First-principles data

r2SCAN gives a pair made of gallium replacing aluminum and an interstitial copper atom (Ga_Al–Cu_i) in alpha-alumina (charge state +1) a Bader charge on a single Al atom at 0.2 Å from the defect centre of 2.50 e, an O Bader charge averaged over 3 atoms located 1.7 Å from the center of the defect of -1.62 e, an O Bader charge averaged over 3 atoms located 2.1 Å from the center of the defect of -1.64 e, an O Bader charge averaged over 3 atoms located 3.5 Å from the center of the defect of -1.56 e, an O Bader charge averaged over 3 atoms located 3.9 Å from the center of the defect of -1.64 e and a Bader charge on a single Al atom at 4.6 Å from the defect centre of 2.50 e.
r²SCAN on r²SCAN+rVV10 geometries predicts that a surface Al atom (bonded to 3 N, and to N of the adsorbate; level with the adsorbate-free surface's top heavy atom) beside reacted SiH3(NiPr2) (split into C6H16NSi (on Al and N) and H (on Al)) on bare AlN (10-10) substrate (at a coverage of 1.08/nm²) (remark: other products may be lower) has a Bader atomic charge q(Al) in the electronic ground state of 2.39 e and a Bader charge on Al in the core-hole state, including the charge of the hole of 2.64 e.